Calculated properties

compound; space group; theory; average distance from the Hf site to its 6 nearest neighbors [Å]
HfGeO4; P21/c; GGA-PBE; 2.083